{"formula": "BaHgCd2ZnTe5", "sg": "P212121", "xc": "r2SCAN+rVV10", "calculated least direct gap [eV]": 0.95}
{"formula": "PuO2(SO4)", "sg": "C2/c", "xc": "r2SCAN+rVV10", "remark": "the magnetic order is undecided", "largest atomic moment [μB]": 1.61, "magnetisation [T]": 0.19, "lead of parallel spins over the best other order [meV per magnetic atom]": 0.0}
{"formula": "Rh4SbAs3", "sg": "Pm", "xc": "r2SCAN+rVV10", "volume [Å³/atom]": 16}
{"formula": "Rb2LiLaH6", "sg": "Fm-3m", "xc": "r2SCAN", "formation energy [eV/atom]": -0.3}
{"formula": "CsPt4Si4", "sg": "I4/m", "xc": "r2SCAN", "volume [Å³/atom]": 19}
{"formula": "Zr3GeO", "sg": "Cmcm", "xc": "r2SCAN", "bulk modulus [GPa]": 159}
{"formula": "potassium barium tantalum oxide (KBa3TaO6)", "sg": "R-3c", "xc": "HSE06", "calculated least direct gap [eV]": 5.04}
{"formula": "CsPr3Ru4Ir4Sn2Si6", "sg": "P-4m2", "xc": "r2SCAN", "remark": "4f moments left out", "magnetic moment [μB/atom]": 0.0}
{"formula": "ScAl7O12", "sg": "Pc", "case": "(10-1) surface", "xc": "r2SCAN", "surface energy [J/m2]": 1.7}
{"formula": "Ge11TcTe8Se4", "sg": "P3m1", "xc": "r2SCAN+rVV10", "formation energy [eV/atom]": 0.0}
{"formula": "magnesium platinum oxide (Mg2Pt3O8)", "sg": "R-3m", "xc": "B3LYP", "calculated least direct gap [eV]": 3.84, "density [g/cm³]": 8.11}
{"formula": "lutetium bismuth oxide (LuBiO4)", "sg": "I41/amd", "xc": "HSE06+D3", "magnetic moment [μB/atom]": 0.0}